DFT results

Calculations on monoclinic Co<sub>2</sub>Zr<sub>3</sub>Ge<sub>4</sub> (space group C2/m) with HSE06 (remark: doubtful: it includes the strain energy of another functional's geometry) yield a formation enthalpy of -0.57 eV atom⁻¹.
Calculations on Hf3ZrTiN5 (space group R3m) with r2SCAN yield a near-Fermi-level density of states (DOS, window half-width ≈ 0.4 eV) of 0.321 states/eV per atom.
With HSE06, we obtain for substitutional W in α-tin (space group Fd-3m) (substitution level 1/32) (remark: doubtful: a missing or small moment may come from starting with too little spin, or none) a near-Fermi-level density of states (DOS, window half-width ≈ 0.4 eV) of 0.211 states/eV per atom.
Calculations on the (010) facet of orthorhombic Rb<sub>2</sub>LiVS<sub>4</sub> (space group Fddd) (6.5 Å thick) with HSE06 yield a valence band maximum below the vacuum level of 5.59 eV.